Calculated properties

* ZnInGaO4 [R3m], Zr on Zn's site, ordered model, charge +2, no free-carrier scattering, 1e20 defects/cm³: PBEsol (partly with r²SCAN force constants) + T-matrix and Boltzmann transport (remark: the same calculation in r2SCAN missed its lab check on dopants that give free carriers; the defect's scattering is probably a little low; the real, disordered material conducts heat much less well) lattice thermal conductivity at 300 K (along c) 15.3 W/(m K)
* diamond cubic Si, cobalt interstitial, net charge: +1, unpaired electrons: 2, free-carrier scattering omitted: HSE06 (partly with r²SCAN force constants) + T-matrix and Boltzmann transport (remark: the same calculation in r2SCAN missed its lab check on dopants that give free carriers; leaves out scattering by the defect's spin or reorientation) lattice thermal conductivity at 300 K (1e17 defects/cm³) 174 W/(m K), lattice thermal conductivity at 300 K (1e18 defects/cm³) 171 W/(m K), lattice thermal conductivity at 300 K (1e19 defects/cm³) 151 W/(m K), lattice thermal conductivity at 300 K (1e20 defects/cm³) 94.6 W/(m K), lattice thermal conductivity at 300 K (1e21 defects/cm³) 38.5 W/(m K)
* 4H-SiC, silicon-site molybdenum, 4H polytype, quasi-cubic silicon site, q = +1, 1 unpaired spin, without phonon-carrier scattering, orientation-averaged: HSE06 (partly with r²SCAN force constants) + T-matrix and Boltzmann transport (remark: the same calculation in r2SCAN missed its lab check on dopants that give free carriers; the defect's scattering is probably a little low; leaves out scattering by the defect's spin or reorientation; rough, as its electronic state depends on the k-points; the force constants are rough) lattice thermal conductivity at 300 K (1e17 defects/cm³) 466 W/(m K), lattice thermal conductivity at 300 K (1e18 defects/cm³) 431 W/(m K), lattice thermal conductivity at 300 K (1e19 defects/cm³) 320 W/(m K), lattice thermal conductivity at 300 K (1e20 defects/cm³) 165 W/(m K)
* wurtzite GaN, gallium-site lithium, charge state 0, 2 unpaired spins, isotropic average: PBEsol (partly with r²SCAN force constants) + T-matrix and Boltzmann transport (remark: the same calculation in r2SCAN missed its lab check; leaves out scattering by the defect's spin or reorientation; the change in the bonds probably reaches beyond the atoms calculated; rough, as it's largely extrapolated to long waves; from a small supercell, whose images affect the defect strongly; sensitive to a small gap between the defect's levels) lattice thermal conductivity at 300 K (1e21 defects/cm³) 28.9 W/(m K)
* c-BN, chromium interstitial, charge-neutral: r²SCAN + T-matrix and Boltzmann transport (remark: this method missed its lab check; may not be converged in the phonon mesh; rough, as an atom is too loosely held to be harmonic) lattice thermal conductivity at 300 K (1e17 defects/cm³) 806 W/(m K), lattice thermal conductivity at 300 K (1e18 defects/cm³) 758 W/(m K), lattice thermal conductivity at 300 K (1e19 defects/cm³) 513 W/(m K), lattice thermal conductivity at 300 K (1e20 defects/cm³) 155 W/(m K)
* bixbyite In2O3 [Ia-3], N on O's site, charge -1, no free-carrier scattering, 1e20 defects/cm³: r²SCAN + T-matrix and Boltzmann transport (remark: this method missed its lab check on dopants that give free carriers; the defect's scattering is probably a little low) lattice thermal conductivity at 300 K (free paths limited by boundaries to 20 nm) 3.75 W/(m K), lattice thermal conductivity at 300 K (free paths limited by boundaries to 100 nm) 6.31 W/(m K), lattice thermal conductivity at 300 K (free paths limited by boundaries to 1000 nm) 10.6 W/(m K)
* ZnTe [F-43m, No. 216], tellurium-site carbon, charge state -2, free-carrier scattering neglected: HSE06 (partly with r²SCAN force constants) + T-matrix and Boltzmann transport (remark: the same calculation in r2SCAN missed its lab check on dopants that give free carriers; the defect's scattering is probably a little low) lattice thermal conductivity at 300 K (1e17 defects/cm³) 17.9 W/(m K), lattice thermal conductivity at 300 K (1e18 defects/cm³) 17.8 W/(m K), lattice thermal conductivity at 300 K (1e19 defects/cm³) 16.7 W/(m K), lattice thermal conductivity at 300 K (1e20 defects/cm³) 11.6 W/(m K), lattice thermal conductivity at 300 K (1e21 defects/cm³) 4.51 W/(m K)
* zinc-blende InAs, indium-site manganese, charge state -1, 5 unpaired electrons, free-carrier scattering neglected, defect concentration 1 × 10²⁰ cm⁻³: PBEsol (partly with r²SCAN force constants) + T-matrix and Boltzmann transport (remark: the same calculation in r2SCAN missed its lab check on dopants that give free carriers; the defect's scattering is probably a little low; leaves out scattering by the defect's spin or reorientation; the change in the bonds probably reaches beyond the atoms calculated; the host's gap nearly or wholly closes in this functional) lattice thermal conductivity at 300 K (free paths limited by boundaries to 20 nm) 2.74 W/(m K), lattice thermal conductivity at 300 K (free paths limited by boundaries to 100 nm) 5.38 W/(m K), lattice thermal conductivity at 300 K (free paths limited by boundaries to 1000 nm) 10.0 W/(m K)
* alpha-Ga2O3, oxygen-site phosphorus, defect charge +5, off-center P resembling an interstitial next to a vacancy, scattering by free carriers excluded, mean over crystal directions: r²SCAN + T-matrix and Boltzmann transport (remark: this method missed its lab check on dopants that give free carriers; the defect's scattering is probably a little low) lattice thermal conductivity at 300 K (1e17 defects/cm³) 16.3 W/(m K), lattice thermal conductivity at 300 K (1e18 defects/cm³) 16.2 W/(m K), lattice thermal conductivity at 300 K (1e19 defects/cm³) 15.0 W/(m K), lattice thermal conductivity at 300 K (1e20 defects/cm³) 10.1 W/(m K), lattice thermal conductivity at 300 K (1e21 defects/cm³) 4.59 W/(m K)
* periclase (MgO), magnesium-site hafnium, 1 × 10²⁰ cm⁻³ defects in the +1 charge state, 1 unpaired electron each, excluding scattering by free carriers: r²SCAN + T-matrix and Boltzmann transport (remark: this method missed its lab check on dopants that give free carriers; leaves out scattering by the defect's spin or reorientation) lattice thermal conductivity at 300 K (with only the defect's mass change) 42.0 W/(m K)
* zinc-blende Ge0.5Si0.5, silicon-site gold, ordered model, q = +1, n_def = 1×10²⁰ cm⁻³, without phonon-carrier scattering: HSE06 (partly with r²SCAN force constants) + T-matrix and Boltzmann transport (remark: the same calculation in r2SCAN missed its lab check on dopants that give free carriers; rough, as its electronic state depends on the k-points; the real, disordered material conducts heat much less well; rough, as an atom is too loosely held to be harmonic; the force constants are rough) lattice thermal conductivity at 300 K (with only the defect's mass change) 43.4 W/(m K), lattice thermal conductivity at 300 K (with only the defect's force-constant change) 22.1 W/(m K)
* β-Si3N4 [P63/m, No. 176], silicon-site bismuth, charge state -1, off-site Bi (interstitial–vacancy-like), free-carrier scattering neglected, defect concentration 1×10²⁰ cm⁻³, directionally averaged: PBEsol (partly with r²SCAN force constants) + T-matrix and Boltzmann transport (remark: the same calculation in r2SCAN missed its lab check on dopants that give free carriers; this method makes the pure crystal's conductivity far too high) lattice thermal conductivity at 300 K (with only the defect's mass change) 55.8 W/(m K)
* zinc-blende ZnSe, zinc-site carbon, charge-neutral: r²SCAN + T-matrix and Boltzmann transport (remark: this method missed its lab check) lattice thermal conductivity at 300 K (1e17 defects/cm³) 18.2 W/(m K), lattice thermal conductivity at 300 K (1e18 defects/cm³) 17.9 W/(m K), lattice thermal conductivity at 300 K (1e19 defects/cm³) 16.2 W/(m K), lattice thermal conductivity at 300 K (1e20 defects/cm³) 10.1 W/(m K), lattice thermal conductivity at 300 K (1e21 defects/cm³) 3.89 W/(m K)
* wurtzite AlN [P63mc, No. 186], iron interstitial, q = +3, S = 1/2, no electron-phonon scattering, defect density 1e20 cm⁻³, orientational average: HSE06 (partly with r²SCAN force constants) + T-matrix and Boltzmann transport (remark: the same calculation in r2SCAN missed its lab check on dopants that give free carriers; the defect's scattering is probably a little low; leaves out scattering by the defect's spin or reorientation) lattice thermal conductivity at 300 K (with only the defect's force-constant change, as if it had no mass) 191 W/(m K)
* ZB InP, sodium interstitial, charge state +1, free-carrier scattering neglected, defect concentration 1 × 10²⁰ cm⁻³: HSE06 (partly with r²SCAN force constants) + T-matrix and Boltzmann transport (remark: the same calculation in r2SCAN missed its lab check on dopants that give free carriers; the defect's scattering is probably a little low) lattice thermal conductivity at 300 K (with only the defect's force-constant change, as if it had no mass) 40.6 W/(m K)
* alpha-Al2O3 [R-3c], interstitial Cu, charge +2, 1 unpaired electron, no free-carrier scattering, 1e20 defects/cm³, averaged over directions: r²SCAN + T-matrix and Boltzmann transport (remark: this method missed its lab check on dopants that give free carriers; the defect's scattering is probably a little low; leaves out scattering by the defect's spin or reorientation) lattice thermal conductivity at 300 K (free paths limited by boundaries to 20 nm) 9.94 W/(m K), lattice thermal conductivity at 300 K (free paths limited by boundaries to 100 nm) 14.4 W/(m K), lattice thermal conductivity at 300 K (free paths limited by boundaries to 1000 nm) 19.4 W/(m K)
* cassiterite (SnO2), tin-site iron, defect conc. 1E20/cm3, q = -1, 5 unpaired e⁻, directional avg., excl. free-carrier scattering: r²SCAN + T-matrix and Boltzmann transport (remark: this method missed its lab check on dopants that give free carriers; the defect's scattering is probably a little low; leaves out scattering by the defect's spin or reorientation) lattice thermal conductivity at 300 K (with only the defect's force-constant change) 41.1 W/(m K)
* wurtzite ZnO, zinc-site copper, defect conc. 1E20/cm3, q = +1, 2 unpaired e⁻, directional avg., excl. free-carrier scattering: HSE06 (partly with r²SCAN force constants) + T-matrix and Boltzmann transport (remark: the same calculation in r2SCAN missed its lab check on dopants that give free carriers; the defect's scattering is probably a little low; leaves out scattering by the defect's spin or reorientation; the change in the bonds probably reaches beyond the atoms calculated; from a small supercell, whose images affect the defect strongly) lattice thermal conductivity at 300 K (free paths limited by boundaries to 20 nm) 9.56 W/(m K), lattice thermal conductivity at 300 K (free paths limited by boundaries to 100 nm) 17.3 W/(m K), lattice thermal conductivity at 300 K (free paths limited by boundaries to 1000 nm) 26.4 W/(m K)
* monoclinic HfO2 [P21/c, No. 14], copper interstitial, +1 charge state, 1 × 10²⁰ defects per cm³, excluding scattering by free carriers, isotropic average: HSE06 (partly with r²SCAN force constants) + T-matrix and Boltzmann transport (remark: the same calculation in r2SCAN missed its lab check on dopants that give free carriers; the defect's scattering is probably a little low; the host's anharmonic force constants fit less well than usual; rough, as an atom is too loosely held to be harmonic) lattice thermal conductivity at 300 K (with only the defect's force-constant change, as if it had no mass) 11.2 W/(m K)
* wurtzite BeO, beryllium-site phosphorus, charge state +1, free-carrier scattering neglected, defect concentration 1 × 10²⁰ cm⁻³: r²SCAN + T-matrix and Boltzmann transport (remark: this method missed its lab check on dopants that give free carriers; the defect's scattering is probably a little low) lattice thermal conductivity at 300 K (perpendicular to c) 112 W/(m K), lattice thermal conductivity at 300 K (along c) 118 W/(m K)
* zinc-blende GaAs [F-43m, No. 216], gallium-site tantalum, charge state +1, 1 unpaired electron, free-carrier scattering neglected: r²SCAN + T-matrix and Boltzmann transport (remark: this method missed its lab check on dopants that give free carriers; the defect's scattering is probably a little low; leaves out scattering by the defect's spin or reorientation; the force constants are rough; sensitive to a small gap between the defect's levels) lattice thermal conductivity at 300 K (1e17 defects/cm³) 42.4 W/(m K), lattice thermal conductivity at 300 K (1e18 defects/cm³) 41.2 W/(m K), lattice thermal conductivity at 300 K (1e19 defects/cm³) 34.7 W/(m K), lattice thermal conductivity at 300 K (1e20 defects/cm³) 19.6 W/(m K), lattice thermal conductivity at 300 K (1e21 defects/cm³) 7.00 W/(m K)
* zinc-blende BP [F-43m], interstitial W, neutral, 1e20 defects/cm³: r²SCAN + T-matrix and Boltzmann transport (remark: this method missed its lab check; rough, as a distortion around the defect is nearly unstable; its structure depends on the supercell's size) lattice thermal conductivity at 300 K (free paths limited by boundaries to 20 nm) 19.9 W/(m K), lattice thermal conductivity at 300 K (free paths limited by boundaries to 100 nm) 32.5 W/(m K), lattice thermal conductivity at 300 K (free paths limited by boundaries to 1000 nm) 40.6 W/(m K)
* diamond (C), tellurium substitutional, 1 × 10²⁰ cm⁻³ defects in the +1 charge state, 1 unpaired electron each, excluding scattering by free carriers: HSE06 (partly with r²SCAN force constants) + T-matrix and Boltzmann transport (remark: the same calculation in r2SCAN missed its lab check on dopants that give free carriers; leaves out scattering by the defect's spin or reorientation; from a small supercell, whose images affect the defect strongly) lattice thermal conductivity at 300 K (free paths limited by boundaries to 20 nm) 59.3 W/(m K), lattice thermal conductivity at 300 K (free paths limited by boundaries to 100 nm) 143 W/(m K), lattice thermal conductivity at 300 K (free paths limited by boundaries to 1000 nm) 225 W/(m K)
* cubic AlSb, aluminum-site carbon, charge state -1, free-carrier scattering neglected, defect concentration 1 × 10²⁰ cm⁻³: PBEsol (partly with r²SCAN force constants) + T-matrix and Boltzmann transport (remark: the same calculation in r2SCAN missed its lab check on dopants that give free carriers; the defect's scattering is probably a little low; from a small supercell, whose images affect the defect strongly) lattice thermal conductivity at 300 K (free paths limited by boundaries to 20 nm) 4.19 W/(m K), lattice thermal conductivity at 300 K (free paths limited by boundaries to 100 nm) 8.90 W/(m K), lattice thermal conductivity at 300 K (free paths limited by boundaries to 1000 nm) 16.6 W/(m K)
* zinc-blende GaP, arsenic interstitial, charge state -1, free-carrier scattering neglected: PBEsol (partly with r²SCAN force constants) + T-matrix and Boltzmann transport (remark: the same calculation in r2SCAN missed its lab check on dopants that give free carriers; the defect's scattering is probably a little low; rough, as it's largely extrapolated to long waves; from a small supercell, whose images affect the defect strongly) lattice thermal conductivity at 300 K (1e21 defects/cm³) 7.10 W/(m K)
* wurtzite InN, indium-site boron, +1 charge state with 1 unpaired electron, B relaxed away from the lattice site, without free-carrier scattering, 1e20 defects per cm³, orientationally averaged: r²SCAN + T-matrix and Boltzmann transport (remark: this method missed its lab check on dopants that give free carriers; leaves out scattering by the defect's spin or reorientation) lattice thermal conductivity at 300 K (with only the defect's mass change) 68.4 W/(m K)